Task: estimate the HSE06 hybrid DFT result for K2SrZn2S4 [C2/m].
Answer: computed bandgap 3.19 eV

Task: estimate the HSE06 hybrid DFT result for OsPt2 [P-3m1] (remark: without LO-TO splitting).
Answer: maximum zone-center phonon frequency (no LO-TO splitting) 176 cm⁻¹

Task: estimate the HSE06 hybrid DFT result for CaZnGe [P6₃/mmc].
Answer: DOS within ~0.2 eV of EF 0.103 states/eV per atom

Q: What does r2SCAN meta-GGA give for Ca₂Mg₄PdPt₃ [Amm2]?
A: The DOS within ~0.4 eV of EF is 0.328 states/eV per atom, the ω_max(Γ) of the simulation cell is 341.9 cm⁻¹ and the mixing enthalpy with respect to I4/mmm CaMg₂Pt₂ and I4/mmm CaMg₂Pd₂ is -0.946 meV per atom.

Task: estimate the GLLB-SC result for dehydroxylated pyrophyllite (Al₂Si₄O₁₁) (+2.25% biaxial (001) strain at constant perpendicular cell length).
Answer: computed minimum vertical band gap 8.230 eV

Task: estimate the DFT-LDA result for YPtAu₂ [I4/mmm].
Answer: DOS within ~0.2 eV of EF 0.352 states/eV per atom and Fermi velocity averaged over the Fermi surface 6.332 10⁵ m/s

Task: estimate the GGA-PBEsol result for TiVGe [Pmm2].
Answer: ΔEf -0.50 eV atom⁻¹

Q: What does GGA-PBEsol give for W₅MoSi₂ [P4̄m2] (remark: without LO-TO splitting)?
A: The maximum zone-center phonon frequency (no LO-TO splitting) is 334 cm⁻¹.

Task: estimate the PET-OMat-S (machine-learned potential) result for rock-salt HfC [Fm-3m] (+1% uniaxial strain along [110]).
Answer: average volume per atom 12.6 Å³ per atom

Q: What does optB86b-vdW give for RuCuAl₂ [R3m] (lattice fixed to that of AgCuAl₂) (remark: doubtful)?
A: The Fermi velocity averaged over the Fermi surface is 4.672 10⁵ m/s.

Task: estimate the r2SCAN meta-GGA result for BaHfV₂O₈ [P3̄m1].
Answer: ΔEf -3.16 eV atom⁻¹

Task: estimate the HSE06 hybrid DFT result for TaV₂Ir₃Rh₃Zn₃ [Imm2].
Answer: computed bandgap 0.00 eV

Task: estimate the r2SCAN meta-GGA result for Au₂Ag₂Al [I4/mmm].
Answer: average volume per atom 16.8 Å³ per atom

Q: What does rVV10 give for NaSnBr₃ [Cmc2₁]?
A: The ΔEf is -1.34 eV atom⁻¹.

Task: estimate the PET-OMat-S (machine-learned potential) result for SrCaMgSe₃ [C2/c].
Answer: average volume per atom 26.3 Å³ per atom

Task: estimate the MACE-MPA-0 (machine-learned potential) result for B20 CrGe (remark: without LO-TO splitting).
Answer: maximum zone-center phonon frequency (no LO-TO splitting) 254 cm⁻¹